First-principles data

monoclinic HfO<sub>2</sub> in P2<sub>1</sub>/c, No. 14, Ta-for-Hf substitution neighboring a Mg-for-Hf substitution (TaHf–MgHf), charge 0, spin 1/2, about C1 symmetry, nucleus: Hf with 7 O at 2.03 to 2.21 Å, 2.17 Å from the atom with the most spin / r2SCAN on HSE06 geometries (remark: this charge is never the stable one; the isotropic part lacks core polarization) / ¹⁷⁷Hf isotropic hyperfine parameter a<sub>iso</sub>: -19.2 MHz / ¹⁷⁷Hf anisotropic hyperfine parameter b (A∥ = a + 2b): -0.81 MHz
ordered Hf<sub>0.5</sub>Zr<sub>0.5</sub>O<sub>2</sub> in Pc, No. 7, W-for-Hf substitution neighboring a Ga-for-Hf substitution (WHf–GaHf), polar orthorhombic phase, Hf and Zr in alternate (001) planes, charge -2, spin 3/2, about C1 symmetry, nucleus: Hf with 7 O at 2.04 to 2.26 Å, 3.43 Å from the atom with the most spin / PBEsol on HSE06 geometries (remark: hardly checked against measurements for such a metal; the isotropic part lacks core polarization) / ¹⁷⁷Hf isotropic hyperfine parameter a<sub>iso</sub>: 5.53 MHz / ¹⁷⁷Hf anisotropic hyperfine parameter b (A∥ = a + 2b): 0.20 MHz